## LiTaO2F2 (P2_1/c)
r2SCAN results
V/N: 11.3 Å³ per atom

## Ba4Ga2Te2S5 (P4/mbm)
r²SCAN+rVV10 results
electron effective mass m*: 0.94 mₑ

## FePd5Zn4 (P4/mmm)
r2SCAN results
electric field gradient Vzz at Fe: -0.49 ×10²¹ V/m²
EFG asymmetry (Fe): 0.00

## Ru2Rh (Cm)
r2SCAN results
plasma frequency: 6.86 eV
vF,rms: 5.42 ×10⁵ m/s
interconnect figure of merit ρλ: 5.99 ×10⁻¹⁶ Ω m²
ωp,min: 6.22 eV
highest plasma frequency ωp in any direction: 7.67 eV
resistivity × MFP along the best axis: 4.88 ×10⁻¹⁶ Ω m²